First-principles data

trigonal Co₇FeNi₂ (No. 156) / GGA-PBEsol / density of states within about 0.4 eV of the Fermi level 1.039 states/eV per atom / spin polarisation near the Fermi level -43.42 % / largest spin moment on one atom 2.272 μB
PdTe₈TiZr₂, neutral Ti_{Zr} (site 1 of 2) in a sheet, 36 atoms per supercell / r2SCAN meta-GGA / work function 4.85 eV
monoclinic MnTi₄Zr (No. 12), Ta_{Zr}, dopant: Ta, 25% / r2SCAN+rVV10 / density of states within about 0.4 eV of the Fermi level 0.894 states/eV per atom
monoclinic BaInPd (No. 12) / PET-OMat-S (machine-learned potential) / shear modulus (Hill average) 12.91 GPa / Young's modulus (Hill average) 33.55 GPa / Poisson's ratio (Hill average) 0.299 / longitudinal speed of sound in a polycrystal 2.634 km/s / transverse speed of sound in a polycrystal 1.409 km/s / elastic Debye temperature 149.9 K
orthorhombic Fr₂S₂Te (No. 36) / GGA-PBEsol (remark: doubtful) / static dielectric constant 10.4
paramontroseite O₂V / GGA-PBEsol / formation energy -2.38 eV/atom [lab value: V2O4 (alpha, P21/c): formation enthalpy = -1427.2 kJ/mol (298 K)]
chalcopyrite CdGeP2 (I-42d), Pd substituting for Ge, 25% Pd / r2SCAN+rVV10 / computed widest gap near the Fermi level 0.221 eV / computed gap between filled and empty levels 0.000 eV [lab value: CdGeP2 (chalcopyrite, I-42d): band gap = 1.72 eV (300 K, direct, undoped)]
orthorhombic O₄Pb₃ (No. 55), (1 0 0)-oriented surface, 10.2-Å-thick slab / GGA-PBEsol / ionization potential 6.12 eV
monoclinic CrISe (No. 11) / DFT-LDA / largest spin moment on one atom 3.322 μB
trigonal AlAsSSi (No. 156), free-standing 2D crystal, 1 layer thick / evGW0@r2SCAN / computed band gap 3.26 eV
trigonal Al₃Ru₆TaTi₂ (No. 164), neutral Vac_{Ru} (next to 4 Al, 3 Ta and 1 Ti), pure-element reservoirs, 36-atom supercell / HSE06 hybrid DFT (remark: doubtful: it includes the strain energy of another functional's geometry) / formation energy 2.94 eV
tetragonal Br₂Ca₃Cu₂O₄ (No. 139), free-standing 2D crystal, 1 layer thick / r2SCAN+D3(BJ)-ATM / density of states within about 0.2 eV of the Fermi level 0.139 states/eV per atom
monoclinic Co₂NiSi₂Ti (No. 11) / GGA-PBEsol (remark: without LO-TO splitting) / highest zone-center phonon 454 cm-1
hexagonal O₃PdRa (No. 186) / r2SCAN meta-GGA / lattice constant a 5.857 Å / lattice constant c 5.324 Å
BaSr2Fe2SnO9 (P-3m1) / rMS-RPBEl / magnetic moment 0.53 μB/atom
tetragonal Cu₂HgS₄Si (No. 121), (1 0 0)-oriented surface, 10.8-Å-thick slab / GGA-PBEsol / mean distance to the nearest neighbour 2.271 Å / distance between the film's outermost nuclei 11.09 Å / shortest distance between two atoms 2.094 Å
monoclinic Al₈CdMn₃Si (No. 8), middle dopant–dopant configuration / r2SCAN meta-GGA / lattice constant a 12.94 Å / lattice constant b 7.626 Å / lattice constant c 7.774 Å / shortest distance between the two Cd atoms 3.999 Å
orthorhombic CdHgSe₄Zn₂ (No. 25), neutral Vac_{Zn}, pure-element reservoirs, 32-atom supercell / r2SCAN+SOC (remark: doubtful: it includes the strain energy of another functional's geometry) / formation energy 3.44 eV
monoclinic MgPb₄S₄Se (No. 12), (1 1 0)-oriented surface, 11.6-Å-thick slab / MACE-MPA-0 (machine-learned potential) / surface energy 0.27 J/m2
trigonal CrLiSe₂ (No. 164) / r2SCAN+rVV10 / largest spin moment on one atom 3.043 μB
orthorhombic AlTaV (No. 74) / HSE06 hybrid DFT / density of states within about 0.4 eV of the Fermi level 0.560 states/eV per atom
monoclinic Al₂Ga₄N₅P (No. 8), neutral Vac_{N} (site 3 of 5), 36 atoms per supercell / r2SCAN meta-GGA / net spin moment of the cell 1 μB / largest spin moment on one atom 0.053 μB
monoclinic CrHf₅N₆ (No. 10), neutral Nᵢ, 24 atoms per supercell / HISS / net spin moment of the cell 5.184 μB
orthorhombic Ga₅Ti₃ (No. 47), neutral Vac_{Ga} (site 4 of 4), 32 atoms per supercell / HSE06 hybrid DFT / density of states within about 0.4 eV of the Fermi level 0.396 states/eV per atom
tetragonal GeSi₇Sn₈ (No. 81) / evGW0@r2SCAN / computed widest gap near the Fermi level 0.433 eV / computed gap between filled and empty levels 0.433 eV
rhombohedral Bi₂GeS₄ (No. 166), free-standing 2D crystal, 1 layer thick / HSE06 hybrid DFT / electron effective mass 0.16 m_e
Y2RhAl4Ge2 (I4/mmm), (100) surface, 6.2 Å film / HISS / computed band gap 0.00 eV
trigonal HfP₂Pd₂ (No. 164) / GGA-PBEsol (remark: without LO-TO splitting) / highest zone-center phonon 332 cm-1
MoCu (P4/mmm) / DFT-LDA / volume 13.1 Å³/atom
CuO (P42/mmc), Pd substituting for Cu, 25% Pd / HSE06 hybrid DFT / density of states within about 0.4 eV of the Fermi level 0.389 states/eV per atom
LaPt4CuGa2 (R-3m) / PET-OMat-S (machine-learned potential) / volume 17.8 Å³/atom
NbSe2 (P63/mmc), Li substituting for Nb (site 1 of 2), 1 in 12 / r2SCAN+D3(BJ) / density of states within about 0.4 eV of the Fermi level 0.599 states/eV per atom